Q: What does r2SCAN meta-GGA give for Se substituting for S in WC-type HfS in P-6m2 (1 in 18)?
A: The density of states within about 0.4 eV of the Fermi level is 0.089 states/eV per atom.

Task: estimate the DFT (PBEsol) result for neutral Se_{S} (site 2 of 5) in Cd₂S₅Se₃Zn₆ in P3m1 (48-atom cell, μi = μi(pure element)).
Answer: formation energy 0.25 eV

Task: estimate the DFT (PBEsol) result for the (101̄1) surface of In₂Li₃ in R3̄m (3.9 Å thin film).
Answer: mean distance to the nearest neighbour 2.884 Å, distance between the film's outermost nuclei 3.576 Å and shortest distance between two atoms 2.837 Å

Q: What does r2SCAN meta-GGA give for F_{N} (site 1 of 2) in Ge₄N₃Sc₁₀ in I4/mmm (substitution level 1/6)?
A: The density of states within about 0.4 eV of the Fermi level is 0.671 states/eV per atom.

Q: What does DFT (PBEsol) give for neutral V_{Ga} in Cl₂CuGaI₂ in P1 (36-atom cell, μi = μi(pure element))?
A: The formation energy is 3.52 eV.

Task: estimate the r2SCAN meta-GGA result for AsBi₂La₄Te in P2/m.
Answer: volume 34.4 Å³ per atom

Q: What does r²SCAN+SOC give for LaMgPd₂Zn in I4̄m2 (remark: doubtful: it includes the strain energy of another functional's geometry)?
A: The formation energy is -0.68 eV per atom.

Q: What does HSE06 hybrid DFT give for the (1 0 0) surface of FePPd in P4/nmm (7.2 Å thin film) (remark: doubtful)?
A: The spin polarisation near the Fermi level is -17.09 %.